MoRu2Ni in P4/mmm / DFT-PBEsol (remark: without LO-TO splitting) / maximum zone-center phonon frequency (no LO-TO splitting): 223 cm⁻¹
SnMoTe₄ in Cm, #8 / DFT (LDA) (remark: without LO-TO splitting) / maximum zone-center phonon frequency (no LO-TO splitting): 225 cm⁻¹